## the gas-phase dissociative ionization e⁻ + Et2S → CH3CHSCH2CH3⁺ + H + 2 e⁻, parent molecule: diethyl sulfide
PBE0-D3(BJ)//ωB97X-D3(BJ) results
remark: not checked against measurements
thermochemical threshold at 0 K: 10.11 eV

## gaseous BHBr2⁺, doublet, cation of: dibromoborane
ωB97X-D3(BJ) results
zero-point energy correction: 0.368 eV

## homogeneous gas reaction in which Al(CH3)2Cl and Si2H6 swap ligands to yield AlH(CH3)2 and SiH3SiH2Cl
ωB97M-V//ωB97X-D3(BJ) results
remark: not checked against measurements
reaction enthalpy ΔH_r (298 K): 86.7 kJ/mol
Gibbs free energy change for the reaction at 100 °C and 1 bar: 81.0 kJ/mol
Gibbs free energy change for the reaction at 200 °C and 1 bar: 79.6 kJ/mol
Gibbs free energy change for the reaction at 300 °C and 1 bar: 78.2 kJ/mol
Gibbs free energy change for the reaction at 400 °C and 1 bar: 76.8 kJ/mol

## single hafnium atom on the (111) face of nickel
RPBE results
remark: the same calculation in r2SCAN+rVV10 missed its lab check on barriers
lowest-barrier direction's hop activation energy: 0.105 eV

## gas-phase dissociative electron attachment e⁻ + B(OEt)2 → B(OEt)⁻ (as loosely held pieces) + OEt
B2GP-PLYP-D3(BJ)//ωB97X-D3(BJ) results
remark: not checked against measurements; a structure keeps a stray imaginary mode
thermochemical threshold at 0 K: 2.76 eV

## gas-phase reaction Ru(PhEt)(cod) → Ru(PhEt) + cod, PhEt: ethylbenzene, cod: 1,5-cyclooctadiene
a collision-limit estimate on PBE0-D3(BJ) results
remark: not checked against measurements
log10 k_∞ (s⁻¹), upper bound, 200 °C: -17.9
log10 k_∞ (s⁻¹), upper bound, 300 °C: -11.0
log10 k_∞ (s⁻¹), upper bound, 400 °C: -6.2

## the reaction COH* → CO* + H* on Al-terminated γ-TiAl(110)
rev-vdW-DF2 results
remark: this method missed its lab check
activation barrier relative to the adsorbed reactant: 0.70 eV

## HF-assisted hydrolysis of the Si–N bond in the silicon nitride cluster model Si(NH2)2F-NHSiH3 in aqueous solution, 3 additional explicit H₂O, etchant at 1 mol L⁻¹, associative reaction path
LC-ωPBE-D3(BJ)/SMD//B3LYP-D4 results
remark: this method missed its lab check; the change with temperature is unreliable; ωB97M-V's Si-N barriers are far below those from measured etch rates
log10 of the pseudo-first-order Eyring rate constant per bond in s⁻¹ at 80 °C and 1 mol/L etchant: 7.0

## Sr-doped monoclinic HfO2 (P21/c) with Sr on 3.12% of cation sites and charge-compensating vacancies on 1.56% of O sites, in-plane cell vectors of the polar phase's (001) plane scaled by 0% biaxial strain, own orientation of lowest energy, one special quasi-random Hf31SrO63 cell
DFT-r2SCAN results
remark: not checked against measurements
energy difference from the polar Pca2_1 film, E − E_film(Pca2_1): -39.9 meV per formula unit

## amorphous InGaZnO_x (In/Ga/Zn molar ratio 1/1/4), O atom (neighbours Zn at 1.93 Å (which has 4 O), Zn at 1.93 Å (4 O), Zn at 1.94 Å (3 O); 2.42 Å from the defect) at interstitial H (charge 0; as H on metal; nearest metals Zn at 1.8 Å, Zn at 1.8 Å, Ga at 3.1 Å, In at 3.1 Å and Zn at 3.2 Å)
DFT-r2SCAN results
remark: a learned potential made the glass; the structure isn't a minimum in HSE06; this form is never the stable one in HSE06
atomic s spin population ρ_s in the PAW sphere: 0.005 electrons
atomic p spin population (PAW sphere): 0.144 electrons

## amorphous Al2O3 with 7.2 OH/nm², Mo(C6H6)2 adsorbed on a full inhibitor layer of (dimethylamino)trimethylsilane (bound by SiMe3(NMe2) + H* → SiC3H9* + C2H7N; 2.7 per nm²), less one molecule per cell,, supercell area of 1.11 nm²
transition-state theory on optB88-vdW//r2SCAN+rVV10 results
remark: not checked against measurements; a structure isn't fully relaxed; one patch of a glass that a learned potential made; the slab has a lower form; with estimated vibrations
E_a(molecular desorption, 250 °C) in the Arrhenius rate law: 1.07 eV
log10 of the rate constant for non-dissociative desorption in s⁻¹ at 150 °C: 3.7
log10 of the rate constant for non-dissociative desorption in s⁻¹ at 250 °C: 6.1
log10 of the rate constant for non-dissociative desorption in s⁻¹ at 350 °C: 7.8

## monoclinic HfO2 (P21/c), interstitial Au, in its lowest form at each charge
DFT-HSE06 results
remark: a doubtful state; not checked against measurements
relaxation volume of the defect with charge -1, electron chemical potential at the VBM: 12.1 Å³
Ω_rel for q = -1 with E_F at the conduction-band minimum: 12.1 Å³
dE_f/dε_∥ ((001) biaxial strain, tension positive, charge state -1, E_F = E_VBM): -208 meV/%
formation energy change per unit tensile strain under [100] uniaxial stress, q = -1, E_F at the valence band maximum: -73 meV/%

## WAl₅ (P6₃22, hexagonal), Cl dopant on an Al site, Al site, Wyckoff position 2d
PBEsol + defect scattering theory results
remark: not checked against measurements; only the initial slope, as a whole at.% may add far less
average residual resistivity per at.% over crystal directions, dilute limit: 56.8 μΩ cm per at.%

## amorphous InGaZnO_x (In/Ga/Zn molar ratio 1/3/2), Zn atom (neighbours O at 1.98, 1.99 and 2.13 Å; H at 1.63 Å; nearest metal Ga at 2.97 Å; 1.63 Å from the defect) at interstitial H (charge -1; as H on metal; nearest metals Zn at 1.6 Å, Ga at 1.8 Å, Zn at 2.8 Å, Zn at 2.9 Å and Ga at 2.9 Å)
LAK on r2SCAN geometries results
remark: such values missed their lab check; a learned potential made the glass; usually not the lowest form at this charge
⁶⁷Zn quadrupole coupling constant (C_Q): 22.5 MHz
electric field gradient asymmetry parameter: 0.27

## single gas-phase pair of neutral He and Te atoms, head-on impact, CM-frame energies, lowest electronic state obtained
scalar-relativistic MP2 results
remark: not checked against measurements
r_min at 1 eV: 2.065 angstrom
r_min at 3 eV: 1.500 angstrom
r_min at 10 eV: 1.176 angstrom
r_min at 30 eV: 0.936 angstrom
r_min at 100 eV: 0.684 angstrom
r_min at 300 eV: 0.4649 angstrom

## InAs (F-43m) with Zn on 3.7% of the In sites (6.6×10²⁰ cm⁻³), periodic array of neutral dopants, at the undoped r2SCAN+rVV10 lattice, no spin-orbit coupling
LAK on r2SCAN geometries results
remark: not checked against measurements
energy of the VBM above the Fermi level for the undoped host at the same hole concentration, assuming rigid bands: 0.196 eV
g(E_F) of the undoped host in the rigid-band model at equal hole concentration: 5.2e+21 per eV per cm³